r2SCAN+rVV10 gives cation-deficient wurtzite Al$_{0.67}$Sc$_{0.33}$N with 2.08% of cation sites vacant to compensate Si on 6.25% of cation sites (σ = 0, single SQS configuration, Al$_{28}$Sc$_{16}$Si$_{3}$N$_{48}$) a mean Born effective charge of Al, ⊥ c of 2.64 e, a mean c-axis Born effective charge of Al of 2.76 e, a mean Born effective charge of Sc, ⊥ c of 3.04 e, a mean c-axis Born effective charge of Sc of 3.26 e, a mean Born effective charge of Si, ⊥ c of 3.22 e and a mean c-axis Born effective charge of Si of 3.40 e. r2SCAN-D4//ωB97X-D3(BJ) predicts that the gas-phase ion-pair formation e⁻ + Te(tBu) → Te⁻ + tBu⁺ + e⁻ (remark: not checked against measurements) has a 0 K thermochemical threshold energy of 6.65 eV.